r2SCAN+rVV10 predicts that a CsF(100) [Fm-3m]/NaBr(100) [Fm-3m] stack has a work of separation of 0.279 J/m², a shortest distance across of 2.57 Å and an interface dipole of -2.92 eV.

r2SCAN+rVV10 gives a PbCl2(001) [Pnma]/CdSe(0001)A [P63mc] stack a work of separation of 0.462 J/m², a shortest distance across of 2.75 Å and an interface dipole of -0.475 eV.

r2SCAN+rVV10 predicts that a BaTiO3(100) [P4mm]/Rb2HgO2(001) [I4/mmm] stack has a work of separation of 1.71 J/m², a shortest distance across of 2.10 Å and an interface dipole of 4.63 eV.

r2SCAN+rVV10 gives a TaVO5(100) [Pnma]/MoSe2(0001) [P63/mmc] stack a work of separation of 0.163 J/m², a shortest distance across of 3.07 Å and an interface dipole of 0.792 eV.

r2SCAN+rVV10 predicts that an Ag3PSe4(010) [Pmn21]/ThO2(111) [Fm-3m] stack has a work of separation of 0.565 J/m², a shortest distance across of 2.33 Å and an interface dipole of 0.964 eV.

r2SCAN+rVV10 gives a CdSe(0001)B [P63mc]/Bi2Te2Se(0001) [R-3m] stack, fit 2 a work of separation of 0.412 J/m², a shortest distance across of 3.20 Å and an interface dipole of 0.495 eV.

r2SCAN+rVV10 gives a Bi2Se3O10(100) [C2/c]/ZrO2(110) [Pca21] stack a work of separation of 0.978 J/m², a shortest distance across of 1.72 Å and an interface dipole of 1.26 eV.

r2SCAN+rVV10 predicts that a NaBr(100) [Fm-3m]/Ba2NF(10-14) [R-3m] stack has a work of separation of 0.520 J/m², a shortest distance across of 2.61 Å and an interface dipole of 1.31 eV.